Simulation summary

At the r²SCAN level, Y4RuAu [C2/c] shows a quadrupole coupling size (Au) of 195 MHz and a highest NQR line (Au) of 110 MHz. At the r²SCAN level, the Co-Cr-Ga compound Co₂CrGa [P4/mmm] shows a spin wave stiffness of 152 meV Å² and an exchange stiffness of 4.5 pJ/m. At the r2SCAN+U shifted to the HSE06 gap level, LiMn₂O₂(SO₄)₂ [P1] shows a refractive index at 589 nm of 1.53. According to r²SCAN, the sodium ruthenium oxide NaRuO₂ [C2/m] has a Curie temperature of 241 K, a spin wave stiffness of 142 meV Å² and an exchange stiffness of 1.3 pJ/m. At the r2SCAN+rVV10 level, P3̄m1 SrMg₂Bi₂ (101̄1) on a R3̄m B (101̄1) substrate shows a work of separation of 1.57 J/m² and an interface dipole of -2.24 eV. At the r²SCAN level, K4NaHg3F12 [Im-3m] shows a field gradient Vzz (Hg) of -9.95 ×10²¹ V/m². According to GW (G₀W₀@r2SCAN), protactinium oxytribromide (PaOBr₃) [C2/m] has a calculated least direct gap of 3.78 eV, a quasiparticle weight at valence top of 0.76, a quasiparticle weight at conduction bottom of 0.68, a calculated band gap with spin-orbit coupling of 3.55 eV and a calculated least direct gap with spin-orbit coupling of 3.55 eV. According to HSE06 with spin–orbit coupling, p-type transport in Ba(OH)Br·2H₂O [P4/nmm] has a Seebeck coefficient at 300 K (doping 1e+18 per cm³) of 643 μV/K, a Seebeck coefficient at 300 K (doping 1e+19 per cm³) of 446 μV/K, a Seebeck coefficient at 300 K (doping 1e+20 per cm³) of 260 μV/K and a Seebeck coefficient at 300 K (doping 1e+21 per cm³) of 121 μV/K. At the r²SCAN level, the Ti-Ir-Cu compound TiIrCu [Cmcm] shows a field gradient Vzz (Ir) of -13.9 ×10²¹ V/m² and a field gradient's asymmetry (Ir) of 0.37. According to r²SCAN, a neutral C vacancy in 19H-SiC [P3m1] (site 1a at 0 0 0.93, C-rich) has a unrelaxed formation energy of 5.19 eV and a change of net moment of 0.0 μB. According to r2SCAN with HSE06 band edges, Pm on Sr's site in Sr4Bi2O9 [P21/c] (site 4e at 0.16 0.0 0.67, in equilibrium with the phases into which the crystal would decompose) (remark: further charges may be stable) has a formation energy with Fermi level in mid gap of -0.73 eV. At the r2SCAN with HSE06 band edges level, an antimony atom occupying a germanium lattice site in BaGa₂Ge₂O₈ [P2₁/c] (Wyckoff site 4e at 0.44, 0.7, 0.07, growth conditions giving the lowest defect formation energy) shows a formation energy with Fermi level at valence band top (charge +1) of -1.83 eV, a formation energy with Fermi level at valence band top (charge 0) of 1.82 eV and a formation energy with Fermi level at valence band top (charge -1) of 5.49 eV.